- amorphous SiO2 surface with an F coverage of 4.1 nm⁻², etch step (*O)SiF3 + Cl2(g) → *OCl + SiClF3(g) (Cl2 breaking the last Si-O back bond; once the site has reacted with 1 HF), initial Si site coordination: 3 F at 1.56/1.56/1.57 Å + 1 O at 1.60 Å, A_cell = 1.45 nm²: HSE06-D3(BJ)//r2SCAN+rVV10 (remark: not checked against measurements; one patch of a glass that a learned potential made; one site of one small amorphous model; the surface is metastable, as it has a lower form) adsorption energy E_ads prior to reaction, with negative values for exothermic adsorption -0.21 eV, reaction energy ΔE = E(separated products) − E(separated reactants) 1.46 eV, overall reaction energy at the most favorable site found, separated reactants to separated products 1.31 eV, reaction energy before product desorption, relative to the separated reactants 1.10 eV, product desorption energy 0.36 eV
- interstitial O near the a-HfO2/a-In3GaZn2O8 interface, 1.0 Å into the amorphous HfO2 from interface 1, bonded to 2 Hf + 1 O + 1 Zn at charge +2, bonded to 1 Hf + 1 In + 1 Zn at charge -2, Fermi level at the VBM of amorphous In3GaZn2O8, against O2 molecules: HSE (remark: one site in one model; includes a wider rearrangement of the stack; the defect moves or rebonds away from this site; not converged with the cell's size; not checked against measurements) defect formation energy in charge state +2 -0.63 eV
- single Sb adatom at a close-packed step on vicinal Ta(110): transition-state theory on RPBE with PBEsol's prefactor (remark: the same calculation in r2SCAN+rVV10 missed its lab check on barriers; the prefactor is assumed, and may be tenfold off) exchange rate per path for step descent at 25 °C 0.0022 s⁻¹, exchange rate per path for step descent at 100 °C 2.1 s⁻¹, exchange rate per path for step descent at 250 °C 5500 s⁻¹, exchange rate per path for step descent at 400 °C 430000 s⁻¹
- magnesium oxide, B substituting for Mg next to Ti substituting for Mg, charge state +1, total spin 1, approximate point group C1: r2SCAN on HSE06 geometries summed spin population Σρ(B) 0.02 electrons, summed spin population Σρ(Mg) 0.08 electrons, summed spin population Σρ(O) 0.27 electrons, summed spin population Σρ(Ti) 1.63 electrons
- reaction Al(CH3CH(CH2)CH3)Cl* → AlCl* + CH3CH(CH2)CH3* on Al/Cu-terminated η2-CuAl(001) (axes b < c < a): RPBE//rev-vdW-DF2 (remark: this method puts whole depositions too far uphill) reaction energy E_rxn, non-interacting separate adsorbates 0.19 eV
- interstitial O near the a-HfO2/a-Al2O3 interface, host a-Al2O3, depth from interface 2: 5.1 Å, bonded neighbors: 2 O at q = +2, 3 Al at q = -2: HSE (remark: one site in one model; includes a wider rearrangement of the stack; the defect moves or rebonds away from this site; not converged with the cell's size; this method missed its lab check; includes rebonding) ΔQ (0/-2) 17.8 amu^½ Å
- Mg-doped, O-deficient Pca2_1 HfO2 with Mg on 3.12% of cation sites and O vacancies on 1.56% (charge-compensating) plus 1.56% (uncompensated) of the O sites, stress-free, one SQS (Hf31MgO62), homogeneous switching, polar layers become spacers and spacers become polar: LDA (remark: not checked against measurements) energy offset of the reversed-polarization state from the starting state, without dopant migration 23.1 meV per formula unit, c-axis spontaneous polarization, half the polarization change on switching 56.5 μC cm⁻²
- interstitial O in amorphous In-Ga-Zn oxide (In:Ga:Zn = 2:1:2), at a site where it rests at charge 0 as a peroxide ion, with O bonded to Ga at 1.88 Å, In at 2.24 Å, and O bonded to In at 2.19 Å, In at 2.24 Å, Fermi level at the conduction band minimum, against ½O2: r²SCAN (remark: a learned potential made the glass; not checked against measurements, and a related check on crystals missed; one site in one model; includes a lasting rearrangement of the glass) formation energy in charge state -2 -0.55 eV
- Na-doped tetragonal (P42/nmc) HfO2 with Na on 6.25% of cation sites and compensating vacancies on 4.69% of O sites, zero pressure, one Hf30Na2O61 SQS: r2SCAN+rVV10 (remark: not checked against measurements; the tetragonal cell is distorted, and is tetragonal only on average) BH 210 GPa, Hill-averaged shear modulus 82 GPa
- cubic boron arsenide, Ti substituting for B, lowest formation energy configuration for each q: r²SCAN (remark: not checked against measurements) relaxation volume in charge state 0 20.9 Å3, minimum dE_f/dε over defect orientations for biaxial tensile strain in the (001) plane, charge state 0 -302 meV/%, largest (most positive or least negative) strain derivative of the formation energy among defect orientations, (001) biaxial tension, q = 0 -243 meV/%, minimum ∂E_form/∂ε over orientations, uniaxial tension along [110] with lateral relaxation, charge state 0 -148 meV/%, strain sensitivity of the defect formation energy under [110] uniaxial tensile stress, signed maximum over orientations (q = 0) -119 meV/%
- gas-phase proton-transfer reaction WO2Cl2 + CH3SH → WO2(CH3S)Cl + HCl: CCSD(T)//ωB97X-D3(BJ) (remark: the same calculation in ωB97M-V missed its lab check on transition metals' reaction enthalpies) ΔH of reaction at 298 K 18.9 kJ mol⁻¹
- corundum (alumina), Hf substituting for Al next to Zn substituting for Al, charge -1, spin 1/2, about C1 symmetry, nucleus: Zn with 6 O at 1.91 to 2.25 Å, part of the defect, 2.82 Å from the atom with the most spin: HSE ⁶⁷Zn quadrupolar coupling constant CQ 17.8 MHz, η_EFG 0.51, net spin within the atom's Voronoi cell 0.008 electrons, s-orbital spin population in the atom's PAW sphere 0.001 electrons, l = 1 component of the spin population in the atom's PAW sphere 0.001 electrons, integrated d spin density inside the atomic PAW sphere 0.001 electrons
- amorphous InGaZnO4, O atom (neighbours Ga at 1.86 Å (which has 3 O), Ga at 1.88 Å (5 O), Zn at 1.92 Å (5 O); 2.76 Å from the defect) at an O vacancy holding one H (charge -1; as H on metal; the missing O was bonded to 1 In, 2 Ga and 1 Zn; nearest metals Ga at 1.5 Å, Zn at 1.7 Å, In at 2.4 Å, Ga at 2.5 Å and Ga at 2.9 Å): r²SCAN (remark: such values missed their lab check; a learned potential made the glass; it may ionize in a larger cell; metals trap two of the electrons, and in HSE06 such forms are almost never as stable as charge +1) electric quadrupole coupling constant C_Q of the O-17 nucleus 4.88 MHz, quadrupolar asymmetry 0.73
- hexagonal lanthanum oxide (space group No. 164), Zr substituting for La next to an O vacancy, charge +2, spin 1/2, on the O site with 4 La at a mean 2.39 Å, about C3v symmetry, nucleus: Zr with 6 O at 2.14 to 2.18 Å, part of the defect, 4.04 Å from the atom with the most spin: HSE (remark: hardly checked against measurements for such a metal; the isotropic part is numerically unsure by about 3 MHz; the isotropic part lacks core polarization) isotropic component of the ⁹¹Zr hyperfine tensor 4.67 MHz
- surface reaction SiH2Cl2(ads) → SiHCl2(ads) + H(ads) on Ni/Si-terminated NiSi(111) initially covered with PF3 at 2.6 per nm², supercell area of 1.16 nm²: harmonic transition-state theory on rev-vdW-DF2 (remark: this method missed its lab check on clean surfaces' barriers; the barrier may be too high, as the path starts above the reactants' lowest state; the layer rearranges into a higher form than its reference, and a lower one may exist) 200 °C forward rate constant, log10(k/s⁻¹) 5.3, 300 °C forward rate constant, log10(k/s⁻¹) 6.5, 400 °C forward rate constant, log10(k/s⁻¹) 7.4, lg(k_rev/s⁻¹) at 300 °C, site-normalised, unit coverages -4.0, log10 of the reactive uptake coefficient at 300 °C, excluding site blocking by the layer -6.9
- reaction [TeO(OH)2(H2O)2] + C2H5NO2 ⇌ [TeO(C2H5NO2)(OH)2(H2O)] + H2O in aqueous solution, ligand, in any protonation state: glycinate: ωB97M-V/SMD//B3LYP-D4 with 12 explicit outer waters (remark: not checked against measurements, and ωB97M-V/SMD's mean absolute error on binding constants is 2.5 log units) decimal logarithm of the equilibrium constant K at 25 °C -1.8, standard Gibbs free energy change for the reaction at 25 °C 10.3 kJ mol⁻¹